## one In atom on free-standing pristine monolayer h-BN, at 2% biaxial tension, relaxed adsorbed position, 72 atoms per periodic cell of the sheet
r2SCAN+rVV10 results
energy of the highest occupied state referenced to the atom-side vacuum level: -2.97 eV
E_LUMO − E_vac (atom side): -2.40 eV

## α-cristobalite SiO2(101) with 4.9 single silanols per nm², band of the antisymmetric Si-O stretch of O bonded to two Si (one mode per cell) at the reacting site before the step O-SiMe3* + SiCl4 → O-SiCl3* + SiMe3Cl (earlier: SiMe3(NMe2) binds at O-H and loses NMe2 as HNMe2), 1.6 nm² cell
rev-vdW-DF2 results
average bond length for the stretching mode: 1.640 angstrom